Task: estimate the r2SCAN with HSE06 band edges result for a tungsten vacancy defect in Mg₃WO₆ [R3̄] (site 3b at 0 0 0.5).
Answer: transition level ε(-4/-5) measured from the VBM 3.39 eV, transition level ε(-4/-5) measured down from the CBM 1.42 eV, transition level ε(-5/-6) measured from the VBM 4.01 eV and transition level ε(-5/-6) measured down from the CBM 0.80 eV

Task: estimate the r2SCAN with HSE06 band edges result for an oxygen vacancy defect in Sr₆ScAl(BO₃)₆ [R3̄] (site 18f at 0.01 0.26 0.19).
Answer: transition level ε(+2/0) measured from the VBM 3.81 eV, transition level ε(+2/0) measured down from the CBM 3.09 eV, transition level ε(0/-1) measured from the VBM 6.00 eV, transition level ε(0/-1) measured down from the CBM 0.90 eV, transition level ε(-1/-2) measured from the VBM 6.46 eV and transition level ε(-1/-2) measured down from the CBM 0.43 eV